compound, space group, system, method, remark, result
interstitial H near the interface of amorphous SiO2 on monolayer MoS2, -, "0.4 Å into the monolayer MoS2 from interface 2, bonded to 1 O at charge +1, bonded to 1 S at charge -1", HSE06+D3(BJ), one site in one model; a metastable level; includes a wider rearrangement of the stack; this method missed its lab check, "trap energy above the valence band of 1L MoS2, +1/0 transition 1.93 eV; (+1/0) transition level below the conduction band minimum of monolayer MoS2 0.19 eV; (+1/0) charge transition level above the VBM of amorphous SiO2 4.71 eV; E_C − E_t (+1/0, a-SiO2) 2.76 eV"
non-polar orthorhombic (Pbcn) ZrO2 with S on 6.25% of the anion sites, -, "stress-free, Zr32O60S4 cell", HSE06 on r2SCAN+rVV10 geometries, not checked against measurements, calculated band-gap energy (counting any defect levels) 4.2 eV
bare AlN (10-10) substrate, -, "surface N atom (bonded to 3 Al, and to Al of the adsorbate; level with the adsorbate-free surface's top heavy atom) beside intact adsorbed AlEt3, coverage 1.08 per nm²", HSE06 ΔSCF on r2SCAN+rVV10 geometries, "its lab check passed, but had no case like this; partly dissociated, with a bond stretched by over 18%; at best metastable, as a reacted form is lower", "N 1s binding energy (referenced to the vacuum level of the adsorbate-free surface, calibrated to one measured line) 401.15 eV; ΔBE(N 1s) vs. the substrate peak 0.03 eV"
monoclinic HfO2, #14, "V_{O}–V_{O} complex, on the O site with 4 Hf neighbours at a mean 2.20 Å and the O site with 3 Hf neighbours at a mean 2.08 Å, net spin 0 μB at charge +2 and 1 μB at charge +1, in a metastable form at charge +2", r²SCAN, the pair isn't bound at some charges; such values missed their lab check, emission bandwidth at 0 K for electron capture by a center of charge +2 0.43 eV
Si(001)/Si4O5N2 interface, -, "Si dangling bond (backed by three Si, a model of the Pb1 centre) with As in place of the Si near the interface, 1.1 Å into the Si from interface 2", r²SCAN, one site in one model; one charge is only metastable; the same calculation in HSE06 missed its lab check, thermodynamic transition level ε(+1/0) relative to the Si valence band maximum -1.06 eV
bare (0001) surface of α-Al2O3, -, "Br atom (bonded to Ti) of intact adsorbed TiBr4, coverage 0.73 per nm²", HSE06 ΔSCF on r2SCAN+rVV10 geometries, "its lab check passed, but had no case like this; partly dissociated, with a bond stretched by over 18%", "Br 3d5/2 binding energy (referenced to the vacuum level of the adsorbate-free surface, calibrated to one measured line) 73.67 eV"
the transition state of the gas-phase protolysis Rh(MeCp)(chd) + HI → Rh(chd)I + MeCpH, -, "singlet path; MeCpH: 1-methylcyclopentadiene, chd: 1,3-cyclohexadiene", ωB97X-D3(BJ), -, imaginary-mode wavenumber (magnitude) 917 cm-1; sum of Hirshfeld atomic charges Σq over the fragment from reactant 1 0.41 e
gaseous Ti(OMe)4(AsH3), -, name: (arsine)tetramethoxotitanium, ωB97M-V//ωB97X-D3(BJ), -, negative of the cation's reorganisation energy from the neutral geometry (cation fragments into a loose complex) -2.54 eV
A-La2O3, -, "Hf_{La}–Hf_{La} complex, charge +2, on the O site with 4 La at 2.37 to 2.45 Å, atom: Hf with 6 O at 2.07 to 2.22 Å, part of the defect", HSE06 ΔSCF on r2SCAN geometries, "such values missed their lab check, which had only other elements; the frozen core may make Hf's shifts 10 to 20% too large", Hf 4f core-level shift with respect to Hf_La in the +1 charge state 0.10 eV
a 5-atom Al cluster on α-cristobalite SiO2(101) with 2.4 OSiMe3 and 2.4 OH per nm², -, "lowest form found, unreacted with the surface", r2SCAN+rVV10, this method missed its lab check; may include a change of the surface itself; an atom lies within the surface; rests on an intact structure that is metastable against reacting with the surface, E_form per atom (vs. bulk metal) 1.72 eV; binding energy per atom relative to free atoms (positive = bound) 2.02 eV; fragmentation energy into adsorbed clusters of 3 and 2 atoms 2.95 eV
"gallium zinc oxide (amorphous, 1 Ga per 5 Zn)", -, "O atom (neighbours Ga at 1.81 Å (which has 4 O), Zn at 1.99 Å (4 O), Zn at 2.00 Å (4 O), Zn at 2.20 Å (5 O)), defect-free, quenched sample 1, 1 eV broadening, energy scale calibrated to ZnO's measured peak", LAK with a full core hole on r2SCAN geometries, not checked against measurements; a learned potential made the glass, oxygen K-edge photoabsorption cross section at peak 1 of 2 1.05 Mb; X-ray absorption cross-section σ at the 2nd of 2 O K-edge peaks 0.32 Mb
monoclinic ZrO2, #14, "Sc_{Zr}–C_{O} complex, charge +1, spin 1, on the O site with 3 Zr at a mean 2.09 Å, about C1 symmetry, nucleus: O with 3 Zr at 2.04 to 2.13 Å, 2.74 Å from the atom with the most spin", DD-PBE0 on HSE06 geometries, -, isotropic ¹⁷O hyperfine constant A_iso -8.02 MHz; ¹⁷O dipolar hyperfine coupling T (A∥ = a_iso + 2T) -3.39 MHz; C_Q(¹⁷O) -0.65 MHz; spin density integrated over the atom's Voronoi cell 0.045 electrons
4H-SiC, P63mc, "Mg on Si's site next to interstitial H, on the quasi-cubic site of Si, net spin 1 μB at charge 0 and 0 μB at charge -1", DD-r2SCAN, -, (0/−1) level relative to the valence band maximum 0.81 eV; (0/−1) level's depth below the conduction band minimum 2.70 eV
adsorbate-free Pd(111), -, "N atom (in C6H18N3Ti; bonded to 2 C and Ti, and to Pd of the surface; one of 2 alike) of the adsorbed product of the step Ti(NMe2)4 → Ti(NMe2)3* + NMe2*, coverage 0.95 per nm²", r2SCAN+rVV10, the product may have lower forms, interatomic distance between bonded N and C atoms 1.46 Å; interatomic distance between bonded N and Ti atoms 2.01 Å; nitrogen–palladium bond distance to the surface 2.23 Å; vertical position with respect to the top non-H surface atom prior to adsorption 2.4 Å
gaseous MoF5(NH2), -, name: amidopentafluoromolybdenum, G0W0@ωB97X-D3(BJ)//ωB97X-D3(BJ), not checked against measurements, "ionisation energy of occupied level 1, counted from the highest, degenerate levels grouped 12.0 eV; ionisation energy of occupied level 2, counted from the highest, degenerate levels grouped 14.3 eV; ionisation energy of occupied level 3, counted from the highest, degenerate levels grouped 14.3 eV; ionisation energy of occupied level 4, counted from the highest, degenerate levels grouped 14.6 eV; ionisation energy of occupied level 5, counted from the highest, degenerate levels grouped 15.2 eV; ionisation energy of occupied level 6, counted from the highest, degenerate levels grouped 15.9 eV"
perovskite NaTaO3, -, "(111) film at -2% biaxial strain, space group P21/c, pseudocubic axes a ≤ b ≤ c, single domain at 0 K and fixed strain", LDA, the same calculation in r2SCAN+rVV10 missed its lab check; the soft mode is very sensitive to the pseudopotentials, lowest principal static k-value 72.6; intermediate principal static relative permittivity 75.7; maximum static dielectric eigenvalue ε_max 107
shorted capacitor of polar (Pca21) Hf0.5Zr0.5O2 (001) on Ti-ended TiN(111) and under Mo(110), -, "8 cation planes thick, ordered alloy, rock-salt TiN and bcc Mo strained to fit the film, abrupt single-domain model, polarization counted from cubic fluorite, at the bottom electrode", spin-polarized r2SCAN+rVV10 on geometries relaxed without spin, the same calculation in r2SCAN+rVV10 missed its lab check; includes any change in the interface's bonding, change in the interfacial barrier E_C − E_F on ferroelectric switching (P away from minus toward the electrode) 0.61 eV
Ru2Al3, I4/mmm, "free-standing 0.44 nm diameter [110] nanowire, 5 atoms per repeat, as Al3Ru2, 300 K, current along the wire", r²SCAN, "not checked against measurements; magnetic here, unlike the bulk, perhaps spuriously; functionals differ widely on its moments; its moments gain little, and may vanish with more k-points", Sharvin conductance at a Fermi-level offset of -0.2 eV 0.993 G₀; Sharvin conductance at a Fermi-level offset of -0.1 eV 0.549 G₀; Sharvin conductance at a Fermi-level offset of +0.1 eV 1.49 G₀; Sharvin conductance at a Fermi-level offset of +0.2 eV 1.71 G₀
aqueous cleavage of the Si-P bond of SiH2(OH)-PH2 (a cluster model of phosphorus-doped silicon) by F⁻ with NH4⁺, -, "3 further explicit waters, etchant at 1 mol/L, its parts already together, associative path", DLPNO-CCSD(T)/CBS//B3LYP-D4 plus ωB97M-V/SMD solvation, this method missed its lab check, "G_rel of the reactant complex (RC) at 25 °C, with the infinitely separated reactants set to zero 21.3 kJ/mol; Gibbs free energy of the first transition state (Si-F bond formation) relative to the separated reactants at 25 °C 42.7 kJ/mol; relative Gibbs energy of intermediate 1 (adduct, 25 °C, separated reactants = 0) 35.0 kJ/mol; Gibbs energy of the Si–P cleavage transition state (TS2) at 25 °C measured from the reactants at infinite separation 45.9 kJ/mol; relative Gibbs energy ΔG of INT2 (bond cleaved, incoming group bound to the central atom, 25 °C, separated reactants as zero) 25.8 kJ/mol; Gibbs free energy of the product complex relative to the separated reactants at 25 °C -50.9 kJ/mol"
amorphous In-Ga oxide (In:Ga = 3:1), -, "Ga atom (bonded to 4 O; to 6 O without the defect; 2.04 Å from the defect) at an O vacancy (charge +2; the missing O was bonded to 2 In and 1 Ga; nearest metals Ga at 2.0 Å, In at 2.5 Å, In at 3.0 Å, In at 3.2 Å and Ga at 3.4 Å)", HSE06 on r2SCAN geometries, "such values missed their lab check; a learned potential made the glass; includes a lasting rearrangement of the glass; the sign means little, as η is near 1", ⁷¹Ga QCC (C_Q) -19.5 MHz
a-InGaZnO4 (cooling rate 3 K/ps), -, "In atom (bonded to 5 O; 2.86 Å from the defect) at an O vacancy holding one H (charge -1; as H on metal; the missing O was bonded to 2 In and 2 Zn; nearest metals In at 1.7 Å, Zn at 1.9 Å, In at 2.1 Å, Zn at 2.4 Å and Ga at 3.4 Å)", r²SCAN, "such values missed their lab check, which had only other elements; a learned potential made the glass; it may ionize in a larger cell; metals trap two of the electrons, and in HSE06 such forms are almost never as stable as charge +1", QCC C_Q for In-115 -298 MHz; electric field gradient asymmetry parameter 0.22
Al3Sc, Pm-3m, "randomly placed Ge atoms on Al sites, 12.0 per 100 lattice sites, or 16% of the Al sites, atoms at rest, averaged over directions", LDA + Kubo-Greenwood on PBEsol geometries, -, electrical resistivity in the T → 0 limit 24.5 μΩ-cm; ratio of residual resistivity ρ_0 to defect content 2.0 μΩ cm per % of sites
amorphous Hf2Si2O5N2, -, "reaction Hf-O + HBr → Hf-Br + H-O of one molecule with one Hf-O bond, at one 2.09 Å bond picked as typical, with the attacked Hf bonded to 5 O and 2 N, and the leaving O to 3 Hf at angles of 99° and 132° to the bond", rev-vdW-DF2 on r2SCAN+rVV10 geometries, the same calculation in r2SCAN+rVV10 missed its lab check on reaction energies; a learned potential made the glass; other bonds change too; the search is unsure in glasses with a metal; the molecule splits at another bond first; the attacked bond doesn't fully break, "Δ_rE relative to the infinitely separated molecule and glass, negative if exoergic 1.87 eV"
MoBr4 + SiH(CH3)3 → MoHBr3 + SiBr(CH3)3 (gas-phase ligand exchange), -, -, PBE0-D3(BJ)//ωB97X-D3(BJ), not checked against measurements, activation enthalpy at 298 K relative to the separated reactants on the triplet surface 55.6 kJ/mol